First-principles data

At the r²SCAN+rVV10 level, tetragonal Tl<sub>9</sub>SmTe<sub>6</sub> (I4/m, tetragonal) shows a bulk over shear modulus of 1.92, a longitudinal sound speed of 2.44 km/s, a transverse sound speed of 1.35 km/s, a mean sound speed of 1.51 km/s, a Debye temperature of 140 K and a minimum lattice thermal conductivity of 0.28 W/(m K).
At the r2SCAN level, tetragonal LaRhAsO (P4/nmm, tetragonal) shows a log moment slope with log volume of 6.93 and a hydrostatic bulk modulus of 93.8 GPa.
According to r²SCAN+U, Cd2UF8 (I-42m) has a formation energy of -3.17 eV/atom.
According to r2SCAN, hexagonal Pd<sub>6</sub>Ge<sub>2</sub>As (P-62m, hexagonal) has a shear modulus of 38.7 GPa, a Young's modulus of 108 GPa, a Poisson ratio of 0.39, a density of 10.4 g/cm³, a hydrostatic bulk modulus of 159 GPa and a universal anisotropy index of 2.6.
According to r2SCAN, orthorhombic CaMgOS (Pca2<sub>1</sub>, orthorhombic) has an electrons per atom (filled shells, O 2p) of 5.5, a band centre from the valence band top (filled shells, O 2p) of -2.16 eV, an electrons per atom (filled shells, S 3p) of 5.4 and a band centre from the valence band top (filled shells, S 3p) of -1.21 eV.
According to r²SCAN+rVV10, Cs3RbAu2Bi2 (Pm) has a field gradient Vzz (Rb) of 0.71 ×10²¹ V/m², a field gradient's asymmetry (Rb) of 0.48, a quadrupole coupling size (Rb) of 2.29 MHz and a highest NQR line (Rb) of 1.19 MHz.
According to r²SCAN+rVV10, hexagonal La<sub>3</sub>AgSnSe<sub>7</sub> (P6<sub>3</sub>, hexagonal) has a hole mass (in the ab plane) of 1.6 m_e and a hole mass (along c) of 0.48 m_e.
At the r2SCAN level, the 119Sn Mössbauer spectrum of LaCrSnO6 (P-31c) shows an isomer shift against CaSnO3 or SnO2 (Sn) of 0.19 mm/s, a quadrupole splitting (Sn) of -0.31 mm/s, a field gradient Vzz (Sn) of 3.80 ×10²¹ V/m² and a field gradient's asymmetry (Sn) of 0.00.